Simulation summary

According to r2SCAN meta-GGA, an O atom (bonded to 2 In and 1 Zn; to 2 In, 1 Ga and 1 Zn without the defect; 1.54 Å from the defect) at interstitial H (charge -1; as a hydroxyl; nearest metals Ga at 2.4 Å, Ga at 2.4 Å, Zn at 2.5 Å, In at 3.1 Å and In at 3.2 Å) in amorphous InGaZnO$_4$ generated with a cooling rate of 3 K/ps (remark: such values missed their lab check; a learned potential made the glass; metals trap two of the electrons, and in HSE06 such forms are almost never as stable as charge +1; includes a lasting rearrangement of the glass) has an oxygen-17 quadrupolar coupling C_Q of -2.49 MHz and an asymmetry η$_Q$ of the quadrupole coupling tensor of 0.76.